With PBE+D3(BJ), we obtain for an atomically thin sheet of trigonal PbSiN$_{2}$ (P3m1) (thickness 1 layer) (remark: doubtful) a conduction band minimum below the vacuum level of 4.64 eV.